First-principles data

calcium subnitride [R-3m]; r2SCAN+rVV10; average DOS within approximately ±0.2 eV of the Fermi level: 0.273 states/eV per atom; ⟨v_F⟩: 5.057 10⁵ m/s